Computed values

Crystal & Space group & System & Theory & Remark & Result \\
\hline
cubic indium(III) oxide & - & hydrogen in an interstitial position next to a carbon atom occupying an oxygen lattice site, net spin 1 μB at charge 0 and 0 μB at charge -1 & DFT-r2SCAN & one charge is never the lowest (negative U); such energies were too low in their lab check & vertical defect-to-conduction-band transition energy, initial charge -1 0.76 eV \\
monoclinic HfO2 & P21/c & Si on Hf's site next to interstitial H, net spin 0 μB at charge +1 and 1 μB at charge 0 & DFT-r2SCAN & one charge is never the lowest (negative U); such energies were too low in their lab check & vertical defect-to-conduction-band transition energy, initial charge 0 3.67 eV \\
HfZrO4 & Pc & Fe on Hf's site, net spin 5 μB at charge +1 and 6 μB at charge 0 & DD-r2SCAN & the same atoms are lower as another defect; the spin is unsure; the host also self-traps holes; such values missed their lab check & vertical absorption energy for exciting a valence band electron to the defect at charge +1 2.13 eV \\
alpha-aluminum oxide & - & oxygen-site vacancy next to a germanium atom occupying an aluminum lattice site, net spin 0 μB at charge -1 and 1 μB at charge -2 & HISS & such values missed their lab check & vertical defect-to-conduction-band transition energy, initial charge -2 3.84 eV; classical (Franck-Condon) emission energy for radiative hole capture at charge -2 5.61 eV \\
rutile (titania) & - & vanadium atom occupying a titanium lattice site, net spin 0 μB at charge +1 and 1 μB at charge 0 & DFT-r2SCAN & depends on the cell's size; such energies were too low in their lab check & vertical defect-to-conduction-band transition energy, initial charge 0 1.79 eV \\
quartz (silicon dioxide) & P3₂21 & tin atom occupying a silicon lattice site next to a germanium atom occupying a silicon lattice site, net spin 1 μB at charge -1 and 0 μB at charge -2 & DFT-r2SCAN & the same atoms are lower as another defect; such energies were too low in their lab check & vertical defect-to-conduction-band transition energy, initial charge -2 2.53 eV; classical (Franck-Condon) emission energy for radiative hole capture at charge -2 4.08 eV \\
cubic yttria & - & calcium atom occupying an yttrium lattice site, on the Y site with 6 O neighbours at a mean 2.28 Å, net spin 1 μB at charge 0 and 0 μB at charge -1 & DFT-HSE06 & the same atoms are lower as another defect; the host also self-traps holes; such energies were too low in their lab check & vertical absorption energy for exciting a valence band electron to the defect at charge 0 1.87 eV \\
4H-silicon carbide & P6₃mc & hydrogen in an interstitial position next to a boron atom occupying a carbon lattice site, on the quasi-cubic site of C, net spin 1 μB at charge -1 and 0 μB at charge -2 & DD-r2SCAN & one charge is never the lowest (negative U); the pair isn't bound at some charges; such values missed their lab check & vertical defect-to-conduction-band transition energy, initial charge -2 2.07 eV; classical (Franck-Condon) emission energy for radiative hole capture at charge -2 1.43 eV \\
β-Si3N4 & P63/m & Ge on Si's site next to Ge on Si's site, net spin 0 μB at charge 0 and 1 μB at charge -1 & DFT-r2SCAN & one charge is never the lowest (negative U); the pair isn't bound at some charges; such energies were too low in their lab check & vertical defect-to-conduction-band transition energy, initial charge -1 1.83 eV; classical (Franck-Condon) emission energy for radiative hole capture at charge -1 3.16 eV \\
silicon-I & - & fluorine in an interstitial position next to substitutional carbon, net spin 0 μB at charge +1 and 1 μB at charge 0 & DFT-HSE06 & one charge is never the lowest (negative U); such energies were too low in their lab check & vertical defect-to-conduction-band transition energy, initial charge 0 0.34 eV; classical (Franck-Condon) emission energy for radiative hole capture at charge 0 0.80 eV \\
A-lanthana & - & chromium atom occupying a lanthanum lattice site, net spin 1 μB at charge +4 and 0 μB at charge +3 & HISS & an unsure charge correction; the host also self-traps holes; such values missed their lab check & vertical absorption energy for exciting a valence band electron to the defect at charge +4 2.09 eV \\